DFT results

stack of nitrided SiO2 on the polar faces of 4H-SiC, interface 1, the Si face, (0001), of 4H-SiC against nitrided SiO2 | r2SCAN (remark: one small model of the interface; the same calculation in HSE06 missed its lab check) | valence band offset (VBM of 4H-SiC less that of amorphous SiO2): 2.13 eV | conduction band offset (CBM of amorphous SiO2 less that of 4H-SiC): 1.63 eV